Computed values

| Compound | Symmetry | Case | Theory | Remark | Result |
|---|---|---|---|---|---|
| a-In-Ga-O (cation ratio In:Ga = 1:2) | - | O atom (neighbours Ga at 1.85 Å (which has 4 O), Ga at 1.98 Å (5 O), In at 2.13 Å (5 O); 3.13 Å from the defect) at an O vacancy (charge 0; the missing O was bonded to 4 In; nearest metals In at 1.9 Å, In at 2.1 Å, In at 2.2 Å, Ga at 3.3 Å and In at 3.6 Å) | r2SCAN | not checked against measurements; a learned potential made the glass; with the core hole its sign may differ | initial-state chemical shift of the O 1s binding energy from its mean in the defect-free film -0.14 eV; O 1s binding energy shift in the initial-state approximation, relative to the same atom without the defect -0.47 eV |
| polar orthorhombic (Pca21) ZrO2 with Ga on 3.12% of the cation sites and Nb on 3.12% of the cation sites | - | stress-free, one quasi-random Zr30GaNbO64 cell | LDA | not checked against measurements | bulk modulus (Voigt–Reuss–Hill average) 216 GPa; GH 106 GPa |
| formation of [Ag(NO3)(H2O)3] from [Ag(H2O)4]⁺ and NO3⁻ in aqueous solution with loss of H2O | - | ligand, in any protonation state: nitrate | r2SCAN-D4/SMD//B3LYP-D4 with 12 explicit outer waters | the same calculation in ωB97M-V/SMD missed its lab check; the method's mean absolute error on like measurements is 1.9 log units | log10 of the stability constant at 25 °C -0.6 |
| CO2/m-HfO2(-111), hydroxylated (terminal OH: 2.3 nm⁻², bridging OH: 2.3 nm⁻², H2O: 2.3 nm⁻²) | - | molecular adsorption, coverage 0.76 nm⁻² | ωB97M-V//r2SCAN+rVV10 | not checked against measurements | E_ads (negative for stable adsorption) -0.79 eV |
| RuO4(a) → RuO3(a) + O(a) on the Ru(10-15) facet | - | - | non-spin-polarized r2SCAN+rVV10//rev-vdW-DF2 | the same calculation in rev-vdW-DF2 missed its lab check; these minima needn't be the lowest | forward barrier height from the neighbouring reactant-side minimum to the transition state 0.103 eV; reverse barrier from the local minimum just after the transition state 0.189 eV |
| bare (111)-oriented silver surface | - | ordered monolayer of the thiol C6H5F9S (R-SH → RS* + ½ H2, R = 1H,1H,2H,2H-perfluorohexyl), molecular coverage 2.32 nm⁻², 1 per periodic cell | rev-vdW-DF2 | not checked against measurements | WF of the uncoated surface 4.78 eV |
| beta-silicon nitride | - | B–B defect pair (B(Si)–B(Si)), energetically preferred configuration in each charge state | HSE06 | the supercell may bias an open shell's anisotropy; not checked against measurements | ΔEf (q = -1, EF = E_VBM) at a hydrostatic volume change ΔV/V0 = -1.5% -332 meV; ΔEf (q = -1, EF = E_VBM) at a hydrostatic volume change ΔV/V0 = +1.5% 314 meV; strain-induced shift in formation energy under -2% in-plane biaxial strain on (001), q = -1, EF = E_VBM -655 meV; strain-induced shift in formation energy under +2% in-plane biaxial strain on (001), q = -1, EF = E_VBM 499 meV; formation energy at -1% strain under [100] uniaxial stress relative to the unstrained crystal, charge state -1, energetically most favourable orientation, Fermi level at the valence band maximum -99 meV; formation energy at +1% strain under [100] uniaxial stress relative to the unstrained crystal, charge state -1, energetically most favourable orientation, Fermi level at the valence band maximum 73 meV |
| alpha-Al2O3 | R-3c | N on O's site next to interstitial H, charge +1, C1 symmetry, local vibrational mode: the highest of 2, mainly a stretch of N-H | r2SCAN | - | Δω_harm (H→D at the defect) -896.3 cm^-1; harmonic frequency ratio r = ω(H)/ω(D) for deuterium substitution of the defect's hydrogen 1.373; harmonic ¹⁴N → ¹⁵N isotope shift for the defect N atom -6.5 cm^-1 |
| alpha-quartz silica | P3221 | F–H defect pair (F(O)–H(i)), charge -1, spin 1/2, about C1 symmetry, nucleus: Si with 1 H at 1.63 Å, 3 O at 1.67 to 1.71 Å, 1 F at 1.68 Å and 1 Si at 2.58 Å, 2.58 Å from the atom with the most spin | PBEsol on HSE06 geometries | this charge is never the stable one; the isotropic part lacks core polarization | isotropic part of the ²⁹Si hyperfine tensor 9.46 MHz; axial component b of the ²⁹Si hyperfine tensor (A∥ = a + 2b) -9.15 MHz |
| periclase (magnesium oxide) | - | Ba substitutional on Mg, charge state q = 0 | HSE06 | - | nearest-neighbor Ba–O distance (6 O atoms) 2.33 Å; longitudinal force constant ΦL(Ba–O) for the 6 O atoms nearest to Ba 9.3 eV/Å² |
| the gas-phase dissociative ionization e⁻ + AlOF → AlO + F⁺ + 2 e⁻ | - | - | ωB97M-V//ωB97X-D3(BJ) | not checked against measurements | thermodynamic threshold energy at 0 K 23.31 eV |
| Al(CH3)Cl2(ads) on NiAl(110) with Al/Ni termination | - | - | rev-vdW-DF2 | this method missed its lab check on binding energies | free energy of adsorption with harmonic vibrational contributions at 200 °C and 10 Pa -0.23 eV; free energy of adsorption with harmonic vibrational contributions at 300 °C and 10 Pa 0.03 eV; free energy of adsorption with harmonic vibrational contributions at 400 °C and 10 Pa 0.29 eV |
| gas-phase reaction CpH → Cp + H | - | - | CCSD(T)//PBE0-D3(BJ) | - | heat of reaction, ΔH, at 298 K 345.9 kJ/mol |
| a-Ga-Zn-O (cation ratio Ga:Zn = 5:1) | - | O atom (bonded to 3 Ga and 1 Zn; 3.06 Å from the defect) at an O vacancy holding one H (charge -1; as H on metal; the missing O was bonded to 2 Ga and 2 Zn; nearest metals Ga at 1.4 Å, Ga at 1.7 Å, Ga at 2.1 Å, Ga at 3.0 Å and Ga at 3.6 Å) | r2SCAN | not checked against measurements; a learned potential made the glass; metals trap two of the electrons, and in HSE06 such forms are almost never as stable as charge +1; without the cell's charged background, about 0.2 eV higher per unit of positive charge; with the core hole its sign may differ | initial-state chemical shift of the O 1s binding energy from its mean in the defect-free film 0.50 eV; O 1s binding energy shift in the initial-state approximation, relative to the same atom without the defect -0.30 eV |
| amorphous ZrO2 film on amorphous Al2O3 | - | model's 3 Zr atoms bonded to eight O in the amorphous ZrO2 in a stack | PBEsol on HSE06 geometries | atoms' shifts narrowly missed their lab check; one small model of the interface | mean initial-state ΔBE(Zr 3d) relative to the a-ZrO2 interior average 0.22 eV; minimum Zr 3d binding energy shift without final-state screening, measured from the average line inside the amorphous ZrO2 0.07 eV; highest initial-state Zr 3d CLS from the average line in the interior of the amorphous ZrO2 0.36 eV |
| Hf–O bond cleavage in Hf(OH)3-OHf(OH)3 (a cluster model of HfO2) by NH3 in aqueous solution | - | microsolvated by 3 extra waters, 1 mol/L etchant, metal binds the entering ligand first | PBE0-D3(BJ)/SMD//B3LYP-D4 | this method missed its lab check; the change with temperature is unreliable; the metal has fewer neighbors than in many solids, so may react far more easily than its film; the metal may hold too few waters; ωB97M-V's barriers on metals are below measured ones; forms with a further bridge, which can be much lower, were left out | log10 k (Eyring, per bond, k in s⁻¹, 80 °C, 1 M etchant) 3.8 |
| La3Ga | Pm-3m | r2SCAN structure | r2SCAN + Boltzmann transport with a constant mean free path | this method missed its lab check; the lattice has imaginary phonons at 295 K in one or more functionals | Hall carrier concentration nH at 295 K (from the magnitude of the mean RH) 4.14 ×10²² cm⁻³; 295 K Hall mobility per nm of MFP 1.37 cm² V⁻¹ s⁻¹ |
| gas-phase reaction Si(CF3)4 → Si(CF3)3 + CF3 | - | - | PBE0-D3(BJ) | - | bond strength as the dissociation enthalpy at T = 298 K 320.9 kJ/mol; entropy change of the reaction at 298 K and 1 bar 202 J/(mol K) |
| hexagonal tantalum nitride | P-6m2 | random vacancies on the N sublattice, 11.8 defects per 100 lattice sites, i.e. 24% of the N sublattice | PBEsol | - | RMS atomic displacement from lattice sites 0.09 Å; largest principal strain against the perfect crystal at equal volume (in any cell, uncertain by up to 2 points) 1.1 % |
| zinc-blende GaAs | F-43m | interstitial Cu, charge +1, atom: Ga with 4 As at 2.44 to 2.50 Å and 1 Cu at 2.87 Å, 2.9 Å from the defect | r2SCAN ΔSCF | such values missed their lab check, which had only other elements; one k-point can split like atoms by about 0.3 eV | Ga 2p BE shift vs. pristine crystal 0.29 eV; initial-state contribution to the Ga 2p core-level shift relative to the perfect crystal 0.31 eV; core-hole screening component of the gallium 2p XPS chemical shift vs. the defect-free crystal -0.02 eV |
| self-localized holes in the peroxide configuration (q = +2) in an amorphous In-Zn-O network with 5 In to every 1 Zn | - | on atoms within a few Å of an O site at the top of the valence band, originally bonded to Zn at 1.94 Å, In at 2.08 Å, In at 2.11 Å, Zn at 2.18 Å | r2SCAN | a learned potential made the glass; not checked against measurements, and a related check on crystals missed; one site in one model | Ec − ε(+2/0) 0.88 eV; ε(+2/0) − Ev 0.05 eV |
| Ne + La system (two neutral atoms in free space) | - | lowest electronic state obtained, classical binary collision, repulsive part of the potential only, energy in the centre-of-mass frame | scalar-relativistic CCSD(T) | not checked against measurements; less sure, as one determinant describes the pair poorly | momentum-transport cross section for collisions at 100 eV 3.52 Å²; momentum-transport cross section for collisions at 300 eV 2.10 Å²; momentum-transport cross section for collisions at 1000 eV 1.07 Å²; momentum-transport cross section for collisions at 3000 eV 0.499 Å² |
| Ir(acac)(CO)2 adsorbed on the Ir(111) surface | - | acac: acetylacetonate | rev-vdW-DF2 | this method missed its lab check on binding energies | free energy of adsorption with harmonic vibrational contributions at 200 °C and 10 Pa -1.55 eV; free energy of adsorption with harmonic vibrational contributions at 300 °C and 10 Pa -1.25 eV; free energy of adsorption with harmonic vibrational contributions at 400 °C and 10 Pa -0.96 eV |
| a-Ga-Zn-O (cation ratio Ga:Zn = 2:1) | - | Zn atom (bonded to 4 O; 3.85 Å from the defect) at an O vacancy holding one H (charge -1; as H on metal; the missing O was bonded to 2 Ga and 2 Zn; nearest metals Ga at 1.1 Å, Ga at 1.7 Å, Zn at 2.5 Å, Ga at 3.2 Å and Zn at 3.4 Å) | r2SCAN | such values missed their lab check; a learned potential made the glass; metals trap two of the electrons, and in HSE06 such forms are almost never as stable as charge +1; includes a lasting rearrangement of the glass | C_Q(⁶⁷Zn) 37.7 MHz; asymmetry ηQ of the quadrupole coupling tensor 0.36 |
| otherwise chlorine-covered, 2×1-reconstructed (001) surface of silicon | - | reaction SbH3(g) → SbH2* + H* (dissociative adsorption) at the two atoms of one dimer (bare Si and bare Si), computational cell spanning 2.36 nm^2 | r2SCAN+rVV10 | - | change in the slab's outward dipole per supercell on going from the initial surface to the saddle point 0.45 e Å; TS partial charge on the reacting Sb atom (Hirshfeld partitioning) 0.33 e; TS partial charge on the reacting H atom (Hirshfeld partitioning) -0.03 e; change in the cell's outward dipole (with the products adsorbed, from the surface before the step) 0.17 e Å |
| 5-layer stack of WS2 in AbA BcB CaC AcA BaB stacking | - | anion positions in capital letters, lowest atomic plane first | LDA | not checked against measurements | distance between neighboring atomic planes at the interface of layers 1 and 2 from the bottom 2.938 Å; distance between neighboring atomic planes at the interface of layers 2 and 3 from the bottom 2.944 Å; distance between neighboring atomic planes at the interface of layers 3 and 4 from the bottom 2.944 Å; distance between neighboring atomic planes at the interface of layers 4 and 5 from the bottom 2.938 Å |
| Cu in place of one Pd atom 3.9 Å below the Pd(100) surface | - | - | r2SCAN+rVV10 on rescaled rev-vdW-DF2 geometries | the same calculation in rev-vdW-DF2 missed its lab check on pure metals | formation energy of substitutional Cu on the Pd site (referenced to the elemental solids) -0.27 eV |
| fourth transition state in the aqueous cleavage of the Si-O bond of SiF2-O in the ring SiF2O(SiH2O)4 (a cluster model of SiO2) by water | - | 3 further explicit waters, in pure water, associative path; at this point: Si-O breaks | ωB97M-V/SMD//B3LYP-D4 | - | WBI(Si–O_leaving) 0.24; intrinsic atomic orbital (IAO) charge on the Si center 1.99 e; IAO partial charge of the leaving oxygen atom -0.86 e |
| the gas-phase reaction GeMe3(SiCl3) → GeMe3 + SiCl3 | - | - | ωB97M-V//PBE0-D3(BJ) | - | bond strength as the dissociation enthalpy at T = 298 K 325.2 kJ/mol; reaction Gibbs free energy at 298 K and 1 bar 270 kJ/mol; reaction Gibbs free energy at 500 K and 1 bar 231 kJ/mol; reaction Gibbs free energy at 700 K and 1 bar 192 kJ/mol |
| bare (110)-oriented tungsten surface | - | Si atom (bonded to 4 F, and to W of the surface) of intact adsorbed SiF4, adsorbate coverage of 0.88 per nm² | PBEsol ΔSCF on r2SCAN+rVV10 geometries | its lab check passed, but had no case like this; partly dissociated, with a bond stretched by over 18%; at best metastable, as a reacted form is lower | Si 2p3/2 XPS peak position on a Fermi-referenced binding-energy scale calibrated with one measured line 101.86 eV |
| InGaZnO4 (R3m) containing 1.4×10²¹ cm⁻³ of Sn_In defects (11.1% of In sites) | - | crystalline, separate Ga and Zn layers, periodic dopants (q = 0), undoped r2SCAN cell, w/o SOC | r2SCAN | not checked against measurements | rms electron–defect scattering matrix element of the dopant multiplied by supercell volume Ω, for q = 0.73 Å⁻¹ at 1.51 eV from the conduction band edge 28 eV Å³ |
| tetragonal tungsten disilicide | I4/mmm | Ta_W at the (110) stacking fault, one half-crystal displaced by 1/4[1-11] relative to the other | r2SCAN | - | Q_Bader(Ta), site nearest the fault plane 0.80 e; nearest-neighbor distance of Ta on the site nearest the fault plane 2.595 Å; tantalum Bader net charge away from the fault (bulk-like site) 0.79 e; nearest-neighbor distance of Ta far from the fault 2.611 Å; V_rel (far from the fault) 2.8 Å3 |